Formula	Space group	Functional	Mean distance from the Nb site to its 14 nearest neighbours [Å]
TiTa2Nb4	C2/m, no. 12	r2SCAN	3.046